DFT results

Formula	Symmetry	Case	Theory	Remark	Result	lab value
Zr₃GeO	Cmcm	(131) surface	r2SCAN	-	surface energy 1.68 J/m2	-
InRhLi₂	F4̄3m	(111) surface	RPA, on RPBE's structures	-	adsorption energy of CO in the RPA -1.38 eV	-
Mo₂₇Si₃₆C	Imm2	no spin	r2SCAN	-	density 6.91 g/cm³; cohesive energy 5.47 eV/atom; states at Fermi level 0.248 per eV per atom	-
pyrite-type PbO2	Pa-3	-	vdW-DF-cx	-	formation energy -0.87 eV/atom	PbO2 (rutile, P42/mnm): formation enthalpy = -277 kJ/mol (298 K)
NiPt(CN)₆ (nickel(II) hexacyanoplatinate(IV))	Fm3̄m	-	r2SCAN	-	volume 20.1 Å³/atom	-
ScBiO₄	I4₁md	-	HSE06	-	calculated band gap 1.52 eV	-
AlEuF₅	Immm	-	r2SCAN	the magnetic order is undecided	largest atomic moment 6.74 μB; magnetisation 0.78 T; lead of parallel spins over the best other order 0.0 meV per magnetic atom	-
RhScO₃	P2₁/c	(110) surface	r2SCAN	may be polar	surface energy 2.11 J/m2	-
FeYH₄	Cmcm	(010) surface	r2SCAN	on (010), next to Fe, H and Y	barrier to splitting adsorbed H2 in r2SCAN 1.45 eV; barrier to splitting gaseous H2 in r2SCAN 1.327 eV; transition-state energy for splitting H2 in r2SCAN 1.33 eV	-
TiZn₇Cd₂₄O₃₂	Cm	-	r2SCAN	-	volume 15.1 Å³/atom	-
Cr₂La₃N₆	I4/mmm	-	r2SCAN	-	largest atomic moment 1.22 μB; magnetisation 0.00 T; size of the spin polarisation at Fermi level 0.00 %; lead of parallel spins over the best other order -7 meV per magnetic atom	-
zinc-blende germanium carbide	-	-	r2SCAN	-	density 5.90 g/cm³; cohesive energy 5.38 eV/atom	-
U₂YO₇	I4	-	r2SCAN	the magnetic order is undecided	largest atomic moment 0.84 μB; magnetisation 0.09 T; lead of parallel spins over the best other order 0.0 meV per magnetic atom	-
orthopyroxene-type cobalt(II) metasilicate	-	-	r2SCAN	-	density 4.25 g/cm³; cohesive energy 5.83 eV/atom	density = 4.222 g/cm³ (orthopyroxene)
Mg3Al2Se6	R-3m	-	r2SCAN+rVV10	-	volume 22.6 Å³/atom	-
monoclinic strontium metaniobate	-	gap: HSE06, wavelength: 589, thickness: 500	r2SCAN with independent particles and HSE06's gap, at 589 nm	-	refractive index at 589 nm, if that lies below the direct gap 2.19; birefringence at 589 nm, if that lies below the direct gap 0.122	-
Al₃AgZr₁₂	P4/mmm	-	r2SCAN	-	density 6.33 g/cm³; energy above competing phases 26 meV/atom; cohesive energy 5.35 eV/atom; states at Fermi level 0.91 per eV per atom	-
D019 Co3Pt	P63/mmc	-	r2SCAN	-	volume 12.0 Å³/atom	-
perovskite bismuth indate	Pna2₁	-	HSE06	-	formation energy -1.33 eV/atom	-
Cu₂SrS₂	I4₁/amd	-	r2SCAN	-	volume 22.1 Å³/atom	-
Zr2Ni3Si4	Cmce	-	PBEsol	-	magnetic moment 0.00 μB/atom	-
ScInO	R-3m	-	vdW-DF3-opt2	-	formation energy -2.17 eV/atom	-
Ni₂CaSi₃	C2/m	-	r2SCAN	-	shear modulus 76 GPa; Young's modulus 191 GPa	-
MgF₂ (magnesium difluoride)	Pa3̄	lithium at the magnesium position	the study of a defect (r2SCAN, against HSE06's band edges, with one trapped carrier's self-interaction removed)	-	defect's formation energy in mid-gap, under the growth that favours it -0.98 eV	-
InMg₂LiTe₄	I4̄2m	-	the study of doping limits (r2SCAN, against HSE06's band edges)	-	n-type doping limit below the conduction-band bottom 0.75 eV; p-type doping limit above the valence-band top 0.85 eV	-
AlCdSbS	Pca2₁	-	r2SCAN+rVV10	-	calculated band gap 1.58 eV	-
Ag16Mg7ZnGe8O32	I-4	(101) surface	r2SCAN	may be polar	surface energy 0.93 J/m2	-
η-carbide-type Ni₂Ti₄O	-	(100) surface	r2SCAN	-	adsorption energy of CO by r2SCAN -4.238 eV	-
CO₂ (carbon dioxide)	R3̄c	-	r2SCAN+rVV10	-	depth of the self-trapped hole's level 0.69 eV; hole self-trapping energy 0.112 eV	-
NiLaNa	Cmcm	-	r2SCAN	-	volume 29.3 Å³/atom	-
cubic strontium titanium oxide	Pm3̄m	hydrogen interstitial defect	r2SCAN, against HSE06's band edges	-	formation energy of interstitial H⁺ at the valence-band top -1.30 eV	-
Rb₃OCl	Pnma	-	r2SCAN+rVV10	-	elongation of the equilibrium shape 1.14; flatness of the equilibrium shape 1.218; share of the equilibrium shape on its main form of face 34 %; mean surface energy of the equilibrium shape 0.28 J/m²; formation energy of a 5 nm particle -1.532 eV per atom; sphericity of the equilibrium shape 0.91	-